DFT results

| crystal | space group | method | result |
|---|---|---|---|
| Bi1 Ge3 Sr2 Zn4 | No. 115 | DFT-r2SCAN | DOS at EF 0.18 per eV per atom |
| F1 H5 N1 O4 P1 Sn1 | No. 62 | r2SCAN+rVV10 | hole eff. mass (a direction) 1.7 mₑ; hole effective mass along b 1.9 mₑ |
| Br6 K2 Na1 Y1 | No. 14 | r2SCAN+rVV10 | Na quadrupolar coupling constant CQ (absolute value) 0.420 MHz; highest-frequency Na NQR line 0.229 MHz; EFG Vzz (Y) 0.82 ×10²¹ V/m²; η of the EFG at Y 0.42 |
| Bi2 Na3 Pu1 S6 | No. 12 | DFT-r2SCAN | energy above the convex hull 0.0 meV per atom; cohesive energy 3.63 eV per atom; mass density 5.34 g/cm³; E_form (SOC) -1.165 eV per atom |
| Al3 Ge4 Tb2 | No. 64 | DFT-r2SCAN | ħω_p (intraband, unscreened) 3.67 eV; unscreened plasma energy (minimum over polarisation directions) 1.90 eV; first (lowest) plasmon energy 15.95 eV; solar absorptivity of the opaque material 37 %; luminous transmittance T_lum for a 10 nm thin film 12 %; bandwidth of hyperbolic dispersion 0.00 eV |
| CaHgGe | P63mc | DFT-r2SCAN | N_3d(EF) of Ca in states/(eV·Ca atom) 0.018; N_5d(EF) of Hg in states/(eV·Hg atom) 0.004; N_4s(EF) of Ge in states/(eV·Ge atom) 0.007; N_4p(EF) of Ge in states/(eV·Ge atom) 0.057 |
| YRhSbO | P4/nmm | DFT-r2SCAN | reflectance dip wavelength 410 nm; reflectivity at the dip 34 % |
| Cl2 Gd2 Ge1 | No. 164 | r2SCAN+rVV10 | enthalpy of formation -1.9 eV per atom |
| La2 Rh1 Si3 | No. 191 | DFT-r2SCAN | ⟨ε2^inter⟩ (800–2500 nm) 21 |
| Co1 F6 Mo1 | No. 148 | r2SCAN+U | pressure coefficient of the band gap dE_g/dP 20.1 meV/GPa; calculated band-gap deformation potential dE_g/d ln V -0.44 eV; calculated slope of the minimum direct gap vs. ln(V/V0) -0.44 eV; relative change in magnetic moment per unit volumetric strain, (dM/M)/(dV/V) 0.03; inverse volume compressibility 22.2 GPa |
| Au1 Cr1 O4 | No. 11 | r2SCAN+U | average Bader charge of Au 1.16 e; average Bader charge of Cr 2.15 e; average Bader charge of O -0.83 e |
| Ga2 La3 Ni7 | No. 166 | DFT-r2SCAN | second-order elastic constant C11 164 GPa; second-order elastic constant C12 80.5 GPa; second-order elastic constant C13 83.2 GPa; second-order elastic constant C33 191 GPa; second-order elastic constant C44 42.7 GPa; second-order elastic constant C14 12.3 GPa |
| B3 Cs1 O9 Sr4 | No. 40 | DFT-r2SCAN | B–O nearest-neighbor distance 1.36 Å; Sr–O nearest-neighbor distance 2.52 Å; Cs–B nearest-neighbor distance 3.01 Å |
| Hf3 Ir7 Si4 | No. 12 | DFT-r2SCAN | calculated band-gap energy 0.0 eV |
| Sc1 Y4 Zn1 | No. 123 | DFT-r2SCAN | net magnetic moment μ 0.0 μB/atom |
| Zr4InPN2 | P-6m2 | DFT-r2SCAN | G-modulus 99.5 GPa; modulus of elasticity 247 GPa; Poisson coefficient 0.24; mass density 6.83 g/cm³; inverse volume compressibility 159 GPa; universal anisotropy index A^U 0.05 |